With harmonic transition-state theory on r2SCAN+rVV10//rev-vdW-DF2, we obtain for the reaction Ru(dmbd)* + O* → Ru(CH3C(CH)C(CH2)CH3)* + OH* on Ru(10-11) (dmbd: 2,3-dimethylbutadiene) (remark: the same calculation in rev-vdW-DF2 missed its lab check on barriers) a log10(k_f/s⁻¹) at 200 °C, per site at unit coverages of -3.4, a log10(k_f/s⁻¹) at 300 °C, per site at unit coverages of -0.5, a log10(k_f/s⁻¹) at 400 °C, per site at unit coverages of 1.6 and a log10(k_rev/s⁻¹) at 300 °C, per site at unit coverages of 0.4.
Calculations on the transfer of one H atom from adsorbed C6H6 to the Mo(111) surface to leave adsorbed cyclo[CCHCHCHCHCH] with harmonic transition-state theory on rev-vdW-DF2 (remark: this method missed its lab check on barriers) yield a log10 k_f(200 °C) in s⁻¹ of 3.4, a log10 k_f(300 °C) in s⁻¹ of 5.2, a log10 k_f(400 °C) in s⁻¹ of 6.5, a log10(k_rev/s⁻¹) at 300 °C, per site at unit coverages of 4.5 and a log₁₀ of the surface reaction probability per collision from the gas phase at 300 °C of 0.0.